| crystal | symmetry | case | theory | net magnetic moment μ [Bohr magnetons per atom] |
|---|---|---|---|---|
| G-phase Mg6Ni16Si7 | - | - | GGA-PBE | 0.00 |
| RuCo3 | Cmmm | - | GGA-PBE | 1.18 |
| CeTi2Sn2Sb | P4mm | lattice parameters set to CeTi2Ge2Sb values | GGA-PBE | 0.10 |
| FePtPdNi | Pmmm | - | GGA-PBE | 1.18 |